First-principles data

With BEEF-vdW, we obtain for phosphorus incorporated on the arsenic sublattice in ScAsTe (P4/nmm) (1 in every 8 substituted) a density of states within about 0.4 eV of the Fermi level of 0.330 states/eV per atom. Calculations on a neutral Te interstitial in Hf2SnS5Te (P3m1) (36-atom cell) with rev-vdW-DF2 (remark: doubtful) yield a density of states within about 0.4 eV of the Fermi level of 0.120 states/eV per atom. With HSE, we obtain for MoAl₅ (C2/c) a density of states within about 0.4 eV of the Fermi level of 0.222 states/eV per atom. With DFT-LDA, we obtain for Hf₂TiVO₈ (Imm2) a density of states within about 0.4 eV of the Fermi level of 0.303 states/eV per atom, a spin polarisation near the Fermi level of 90.46 % and a largest spin moment on one atom of 0.756 μB. With GGA-PBEsol, we obtain for CoPtCu₃ (Cm) a density of states within about 0.4 eV of the Fermi level of 0.676 states/eV per atom, a spin polarisation near the Fermi level of -47.30 %, a shear modulus (Hill average) of 81.09 GPa, a Young's modulus (Hill average) of 214.5 GPa, a largest spin moment on one atom of 1.636 μB and a Poisson's ratio (Hill average) of 0.323. With HSE, we obtain for iron incorporated on the cobalt sublattice in SrLaCoH₆ (F4̄3m) (1 in every 8 substituted) a density of states within about 0.4 eV of the Fermi level of 0.123 states/eV per atom, a spin polarisation near the Fermi level of 40.12 %, a net spin moment of the cell of 14.79 μB and a largest spin moment on one atom of 1.651 μB. With r2SCAN+rVV10, we obtain for V₃Cr₅ (P4/mmm) a density of states within about 0.4 eV of the Fermi level of 0.690 states/eV per atom. Calculations on Mn₄N₃ (I4/mmm) with r2SCAN-L yield a density of states within about 0.4 eV of the Fermi level of 0.478 states/eV per atom, a spin polarisation near the Fermi level of 44.96 % and a largest spin moment on one atom of 3.415 μB. With rMS-RPBEl, we obtain for a neutral aluminum interstitial in Sc₃PtGa₂Al₃ (P6̄2m) (27-atom supercell) a density of states within about 0.4 eV of the Fermi level of 0.380 states/eV per atom. With DFT-LDA, we obtain for a neutral Hf vacancy in Hf2TiNi4Si4 (Immm) (33-atom cell) a density of states within about 0.4 eV of the Fermi level of 0.548 states/eV per atom. Calculations on Mo substituting for W in WAl3 (Pmm2) (1 in 8) with HSE yield a density of states within about 0.4 eV of the Fermi level of 0.252 states/eV per atom. With r2SCAN+D3(BJ), we obtain for HfTi₄MoN₆ (C2/m) a density of states within about 0.4 eV of the Fermi level of 0.394 states/eV per atom. Calculations on S substituting for Se (site 3 of 7) in Nb2W2Se7Te (P1) (1 in 14) with r2SCAN+D3(BJ) yield a density of states within about 0.4 eV of the Fermi level of 0.462 states/eV per atom. With MS-PBEl, we obtain for the neutral tin vacancy (site 2 of 3) in Sr₂Zn₅Sn₃ (P4mm) (30-atom supercell) a density of states within about 0.4 eV of the Fermi level of 0.327 states/eV per atom. With GGA-PBEsol, we obtain for the neutral scandium vacancy (site 2 of 3) in Sc₅Pd₄Au (P4/mmm) (40-atom supercell) a density of states within about 0.4 eV of the Fermi level of 0.724 states/eV per atom. Calculations on a 2D sheet of Nb₂Pt₂SeS₃Te₄ with r²SCAN yield a density of states within about 0.4 eV of the Fermi level of 0.475 states/eV per atom and an energy of mixing from NbPtSe2Te2 and NbPtS2Te2 as such sheets of 1.356 meV/atom. With HISS, we obtain for platinum incorporated on the rhodium sublattice (11-fold site) in SrRh₆Sb₃As (P6̄m2) (1 in every 18 substituted) a density of states within about 0.4 eV of the Fermi level of 0.328 states/eV per atom. Calculations on CaCuSb (P6₃/mmc) with r²SCAN yield a density of states within about 0.4 eV of the Fermi level of 0.187 states/eV per atom. With r²SCAN, we obtain for lead incorporated on the indium sublattice (next to 9 In) in CoIn₈ (P31m) (1 in every 24 substituted) a density of states within about 0.4 eV of the Fermi level of 0.456 states/eV per atom. Calculations on CrIr₇ (Fm3̄m) with GGA-PBEsol yield a density of states within about 0.4 eV of the Fermi level of 0.871 states/eV per atom, a spin polarisation near the Fermi level of 11.91 % and a largest spin moment on one atom of 1.810 μB. Calculations on Hf substituting for Sc (next to 7 Cu, 6 Sc and 1 Zn) in Sc6Cu5Zn (Cmmm) (1 in 18) with r2SCAN+SOC yield a density of states within about 0.4 eV of the Fermi level of 0.723 states/eV per atom. With GGA-PBEsol, we obtain for Ir₂AuZn₃ (P2/m) (remark: doubtful: it relaxed to a cell whose proportions differ from the given one's by over 8%) a density of states within about 0.4 eV of the Fermi level of 0.233 states/eV per atom, a shear modulus (Hill average) of 77.21 GPa, a Young's modulus (Hill average) of 205.8 GPa, a Poisson's ratio (Hill average) of 0.333, a longitudinal speed of sound in a polycrystal of 4.459 km/s and a transverse speed of sound in a polycrystal of 2.232 km/s. With DFT-LDA, we obtain for RuCo₂NiAl₄ (P4/mmm) a density of states within about 0.4 eV of the Fermi level of 0.493 states/eV per atom. Calculations on vanadium incorporated on the chromium sublattice in TiCr (P6₃/mmc) (1 in every 18 substituted) with HSE (remark: doubtful: the cells may differ in a second way, such as a distortion that only some of them made, so their differences needn't come from the stated change) yield a density of states within about 0.4 eV of the Fermi level of 0.834 states/eV per atom.